Simulation summary

## butanal adsorbed on TiN(111), with a full layer of O in the places of the next N, coverage 1.08 per nm², intact
r2SCAN+rVV10 results
remark: an idealized termination; a bond of the surface opens
d_min(O_ads-Ti_surf): 1.95 Å
largest change in carbon-oxygen bond length on adsorption: 0.052 Å
largest change in C–C bond distance upon adsorption: 0.039 Å
largest change in carbon-hydrogen bond length on adsorption: -0.019 Å